Computed values

## monoclinic ZrSnSe$_{2}$S$_{2}$ in C2, 1/1 superlattice
GGA-PBEsol results
remark: doubtful
static k value: 11.6

## trigonal YBiO$_{3}$ in P-3m1, 2/2 superlattice
GGA-PBEsol results
static k value: 48.2

## rutile-type calcium bromide
GGA-PBEsol results
static k value: 7.7

## monoclinic Sr$_{4}$AgAuO$_{4}$F$_{2}$ in C2/m
GGA-PBEsol results
static k value: 11.0